Simulation summary

Formula & Space group & Theory & Mean surface energy γ of the equilibrium morphology, with slab geometries optimised by an ML potential alone [J/m2] & Wulff area fraction of the predominant crystal form, from slabs optimized solely with a machine-learned interatomic potential [%] & Equilibrium crystal shape (ECS) flatness with MLFF-only slab relaxation & Elongation ratio of the Wulff construction (ML-potential-relaxed slabs, no DFT relaxation) & Equilibrium morphology sphericity from slabs optimized solely with a machine learning force field \\
\hline
scheelite-type YVO$_4$ & - & PET-OMat, on slabs that it relaxed and DFT didn't & 0.77 & 33 & 1.32 & 1 & 0.94 \\
magnesium aluminum sulfide (MgAl$_2$S$_4$) & I$\bar{4}$, tetragonal & PET-OMat, on slabs that it relaxed and DFT didn't & 0.59 & 57 & 1 & 1.16 & 0.94 \\
titanium copper antimonide (Ti$_2$CuSb$_3$) & P$\bar{4}$m2, tetragonal & PET-OMat, on slabs that it relaxed and DFT didn't & 0.58 & 70 & 1 & 1.15 & 0.80 \\
Zr$_3$Cu$_2$As$_2$Te$_2$ & P$\bar{3}$m1, trigonal & PET-OMat, on slabs that it relaxed and DFT didn't & 0.27 & 60 & 2.76 & 1 & 0.75 \\
TiSiS & P4/nmm & PET-OMat, on slabs that it relaxed and DFT didn't & 0.54 & 65 & 4.1 & 1 & 0.67 \\